Sn₂MnSbO₈ [Cmmm], neutral Sb-on-Sn antisite defect, 24 atoms per supercell, pure elements as reference
functional: AM05
remark: doubtful: it includes the strain energy of another functional's geometry
defect formation energy: 1.04 eV

NiCoCuS₄ [Imma], neutral Co-on-Ni antisite defect, 28 atoms per supercell, pure elements as reference
functional: MACE-MPA-0 (machine-learned potential)
defect formation energy: -0.31 eV

Al₆Ni₅Pt [P4/mmm], neutral Ni-on-Pt antisite defect, 48 atoms per supercell, pure elements as reference
functional: LDA
remark: doubtful: it includes the strain energy of another functional's geometry
defect formation energy: 0.65 eV

HfMo2 [Fd-3m], neutral H interstitial, 24-atom cell, Hf-rich
functional: PBEsol
defect formation energy: -0.31 eV

SnGe15 [Amm2], neutral Ge vacancy (site 9 of 11), 32-atom cell, Sn-rich
functional: HSE06
remark: doubtful: it includes the strain energy of another functional's geometry
defect formation energy: 3.08 eV

Eu₃B₂O₆ [R3̄c], neutral vacancy on the O sublattice, 44 atoms per supercell, pure elements as reference
functional: HSE06
remark: doubtful: it includes the strain energy of another functional's geometry
defect formation energy: 6.34 eV

Pt₃SnS₈, neutral vacancy on the S sublattice (site 2 of 4) in a sheet, 36 atoms per supercell, pure elements as reference
functional: PET-MAD-S 1.6 (machine-learned potential)
defect formation energy: 2.41 eV

SnGa₃Rh₄Sr₂ [P4̄m2], neutral Sn-on-Rh antisite defect (site 1 of 3), 30 atoms per supercell, pure elements as reference
functional: HSE06
remark: doubtful: it includes the strain energy of another functional's geometry
defect formation energy: 1.87 eV

BeCdHg6Se8 [P-42m], neutral H interstitial, 32-atom cell, from the pure elements
functional: PET-OMat-S (machine-learned potential)
defect formation energy: 0.60 eV

CaH₂O₂ [P2₁/c], neutral vacancy on the O sublattice (4-fold site), 40 atoms per supercell, pure elements as reference
functional: r2SCAN
defect formation energy: 4.10 eV

Ge₃STe₂ [P1], neutral vacancy on the Te sublattice (site 2 of 4), 48 atoms per supercell, pure elements as reference
functional: LDA
remark: doubtful: it includes the strain energy of another functional's geometry
defect formation energy: 1.54 eV

AlGa₃In₂As₆ [P2], neutral vacancy on the As sublattice (next to 2 Ga and 2 In), 24 atoms per supercell, pure elements as reference
functional: mBEEF
remark: doubtful: it includes the strain energy of another functional's geometry
defect formation energy: 2.92 eV

Hf5TaRu6 [Immm], neutral Hf-on-Ru antisite (next to 6 Hf, 6 Ru and 2 Ta), 24-atom cell, from the pure elements
functional: r2SCAN
defect formation energy: 2.62 eV

In₂SiO₅ [P1̄], neutral vacancy on the Si sublattice (site 1 of 2), 32 atoms per supercell, pure elements as reference
functional: SevenNet-0 (machine-learned potential)
defect formation energy: 14.51 eV

SnTiZrS₆, neutral Sn-on-Ti antisite defect in a sheet, 36 atoms per supercell, pure elements as reference
functional: LDA
remark: doubtful: it includes the strain energy of another functional's geometry
defect formation energy: 3.02 eV

Sc₄C₂SbP [P6̄m2], neutral Sb interstitial, 32 atoms per supercell, pure elements as reference
functional: PET-OMat-S (machine-learned potential)
defect formation energy: 1.69 eV